Simulation summary

MgCd2HgTe4 [Pm]
functional: BEEF-vdW
calculated band gap: 0.42 eV

CoAl2Cu [P4/mmm]
functional: HSE06
calculated band gap: 0.00 eV

Sr2GeO4 [Fddd]
functional: WC
calculated band gap: 3.49 eV

Na2BaSnCl6 [R3]
functional: r2SCAN
calculated band gap: 4.10 eV